Calculated properties

Nb1 S1 Se1 (P63mc, No. 186) | PBE+D3(BJ) | crystallographic density Dx 5.631 g/cm^3 | mean nearest-neighbour distance 2.507 angstrom | unit cell dimension a 3.361 angstrom | c 12.30 angstrom | average Nb-site bond length (6 nearest neighbors) 2.531 angstrom